Computed values

YFe3Si2 [P63/mmc]
functional: r2SCAN
logarithmic volume derivative of the magnetic moment: 0.98
incompressibility K: 121 GPa

Sc2ZrP2 [P4/mbm]
functional: r2SCAN
logarithmic volume derivative of the magnetic moment: 3.44
incompressibility K: 108 GPa

Sc6PtTe2 [P-62m]
functional: r2SCAN
logarithmic volume derivative of the magnetic moment: 1.75
incompressibility K: 79.8 GPa

EuGaGe [P63/mmc]
functional: r2SCAN
logarithmic volume derivative of the magnetic moment: 0.04
incompressibility K: 52.4 GPa

Fe3Ni4Ir [C2/m]
functional: r2SCAN
logarithmic volume derivative of the magnetic moment: 0.52
incompressibility K: 215 GPa

MnRh5 [Cmmm]
functional: r2SCAN
logarithmic volume derivative of the magnetic moment: 1.50
incompressibility K: 230 GPa

Ti4VPd [C2/m]
functional: r2SCAN
logarithmic volume derivative of the magnetic moment: 1.25
incompressibility K: 132 GPa

VP5O15 [P21/m]
functional: r2SCAN+rVV10
logarithmic volume derivative of the magnetic moment: 3.14
incompressibility K: 24.9 GPa

La2NiFeO6 [C2/m]
functional: r2SCAN+U
logarithmic volume derivative of the magnetic moment: 0.09
incompressibility K: 171 GPa

Ca5Al [Pnma]
functional: r2SCAN
logarithmic volume derivative of the magnetic moment: -0.20
incompressibility K: 20.2 GPa

Fe2Rh4ZnGa [P4/mmm]
functional: r2SCAN
logarithmic volume derivative of the magnetic moment: 0.24
incompressibility K: 217 GPa

CuSeF [C2/m]
functional: r2SCAN+rVV10
logarithmic volume derivative of the magnetic moment: 3.13
incompressibility K: 36.9 GPa